Simulation summary

[r2SCAN+rVV10] TlPb2Bi (space group P4/mmm, tetragonal): V/N = 30.7 Å3/atom
[r²SCAN] LiAlSi2N4 (space group Cmc21, orthorhombic): ΔEf = -1.34 eV per atom